Computed values

rhombohedral GaS (No. 166), Cl_S defect | HSE06 hybrid DFT | transition level ε(+1/-1) measured from the VBM 1.74 eV | transition level ε(+1/-1) measured down from the CBM 0.68 eV
orthorhombic La3Ni2O7(100) slab (No. 63), O termination above La, from the bulk band edges | r2SCAN meta-GGA | CBM depth below vacuum 2.7 eV